Simulation summary

- Mg2Ag3In (space group Cmmm): r2SCAN density of states within about 0.4 eV of the Fermi level 0.235 states/eV per atom